First-principles data

Compound & Symmetry & Theory & Isotropic aggregate V_S [km/s] & Debye characteristic temperature from elastic data [K] \\
\hline
HfFe2Al & #221 & PET-OMat-S (machine-learned potential) & 2.928 & 405.6 \\
La2Co2PbGe3Si2 & Ima2 & MACE-MPA-0 (machine-learned potential) & 2.363 & 291.5 \\
Rb4BeAsP & #1 & DFT (PBEsol) & 1.570 & 158.0 \\
Pt4Co4Ga & #139 & DFT (r2SCAN) & 2.261 & 318.3 \\